First-principles data

Calculations on a single In adatom on Hf(0001) with DFT-PBEsol yield a distance to the nearest Hf atom (at the easiest hop's saddle) of 2.93 Å, a height above the clean surface's outermost atom (at the easiest hop's saddle) of 2.36 Å and a magnitude of its Hirshfeld spin moment (at the easiest hop's saddle) of 0.00 μB.